{"compound": "H_O in low-density a-InGaZnO4 (4.75 g/cm³)", "system": "Fermi level at the conduction band minimum, against ½O2 and ½H2", "method": "DFT-HSE06", "remark": "a learned potential made the glass; not checked against measurements; some of its traps are shallow in r2SCAN, and may ionise in a larger cell", "root-mean-square deviation of the formation energy from its site average, charge -1 [eV]": 0.52}
{"compound": "H_O (one H on an O site) in amorphous In-Ga-Zn oxide with In:Ga:Zn = 2:1:2", "system": "Fermi level at the conduction band minimum, against ½O2 and ½H2", "method": "DD-PBE0", "remark": "a learned potential made the glass; not checked against measurements; some of its traps are shallow in r2SCAN, and may ionise in a larger cell", "root-mean-square deviation of the formation energy from its site average, charge -1 [eV]": 0.49}
{"compound": "one N atom replacing one O atom in amorphous In-Ga oxide (In:Ga atomic ratio 2:1)", "system": "Fermi level at the conduction band minimum, against ½N2 and ½O2", "method": "HISS", "remark": "a learned potential made the glass; not checked against measurements, and a related check on crystals missed; a single hole may be bound too weakly", "root-mean-square deviation of the formation energy from its site average, charge 0 [eV]": 0.19}